Simulation summary

HISS predicts that the (101̄1) surface plane of Sr₇Ba₂ (space group P3̄m1) (10.5 Å film) has a calculated bandgap energy of 0.00 eV. HSE06+D3 predicts that TiS₂I₂ (space group P1̄) has a calculated bandgap energy of 1.71 eV.